Calculated properties

compound, space group, case, functional, result
ordered Mg0.5Zn0.5O, R-3m, -1% (0001) biaxial strain, PBE, lowest Γ-point phonon frequency excluding acoustic modes (imaginary reported as negative) 180.6 cm^-1
δ′-NbN, P63/mmc, +1% (0001) biaxial strain, PET-OMat-S (machine-learned potential), lowest Γ-point phonon frequency excluding acoustic modes (imaginary reported as negative) 174.5 cm^-1
MnReS4, P2/m, -, PET-OMat-S (machine-learned potential), lowest Γ-point phonon frequency excluding acoustic modes (imaginary reported as negative) 154.6 cm^-1
rhombohedral Ba2BiTaO6, -, -1.6% (0001) biaxial strain, PBEsol, lowest Γ-point phonon frequency excluding acoustic modes (imaginary reported as negative) -58.54 cm^-1
vacancy-ordered double perovskite Cs2SnCl6, Fm-3m, -, PET-OMat-S (machine-learned potential), lowest Γ-point phonon frequency excluding acoustic modes (imaginary reported as negative) 37.32 cm^-1
1T-HfSe2, P-3m1, -, LDA, lowest Γ-point phonon frequency excluding acoustic modes (imaginary reported as negative) 96.22 cm^-1
Nb2CIn MAX phase, P63/mmc, -, PET-OMat-S (machine-learned potential), lowest Γ-point phonon frequency excluding acoustic modes (imaginary reported as negative) 65.21 cm^-1
SnSeTe, -, sheet, SevenNet-l3i5 (machine-learned potential), lowest Γ-point phonon frequency excluding acoustic modes (imaginary reported as negative) -32.42 cm^-1
ordered In0.5Ga0.5P, P3m1, shear strain of +4.5% between the [11-20] and [1-100] directions, PBEsol, lowest Γ-point phonon frequency excluding acoustic modes (imaginary reported as negative) 59.44 cm^-1
ScGaAl2O6, R3, +4.5% biaxial strain in the (0001) plane, CHGNet 0.3.0 (machine-learned potential), lowest Γ-point phonon frequency excluding acoustic modes (imaginary reported as negative) 177.0 cm^-1
ordered Ta0.5Nb0.5N, Imm2, -, SevenNet-0+D3(BJ) (machine-learned potential), lowest Γ-point phonon frequency excluding acoustic modes (imaginary reported as negative) 137.4 cm^-1
PrNi2Si2, I4/mmm, -, PBE, lowest Γ-point phonon frequency excluding acoustic modes (imaginary reported as negative) 106.4 cm^-1
L10 TiGa, -, "under biaxial strain of +2.4% in the (001) plane, other dimensions fixed", PBEsol, lowest Γ-point phonon frequency excluding acoustic modes (imaginary reported as negative) 188.1 cm^-1
ordered In0.75Ga0.25P, Amm2, shear strain of +1.12% between the [100] and [010] directions, PBEsol, lowest Γ-point phonon frequency excluding acoustic modes (imaginary reported as negative) 51.37 cm^-1
Li2PdH4, I4/mmm, "under biaxial strain of +3% in the (001) plane, other dimensions fixed", PBE, "lowest Γ-point phonon frequency excluding acoustic modes (imaginary reported as negative) 129.7 cm^-1; relative permittivity εr (electronic contribution, averaged over directions) 4.569"
NaKNiF4, I4mm, -, PET-OMat-S (machine-learned potential), lowest Γ-point phonon frequency excluding acoustic modes (imaginary reported as negative) -65.50 cm^-1